Calculated properties

With hybrid DFT (HSE06), we obtain for Ga4SnSb2Te (I-4) a calculated band gap of 0.70 eV. With hybrid DFT (HSE06), we obtain for the silver cadmium gallium telluride AgCdGaTe3 (C2221) a calculated band gap of 1.29 eV. With hybrid DFT (HSE06), we obtain for Sn(SeO3)2 (P21/c) a calculated band gap of 5.30 eV. Calculations on Cu3Ga3SiSe8 (P-4) with hybrid DFT (HSE06) yield a calculated band gap of 1.99 eV.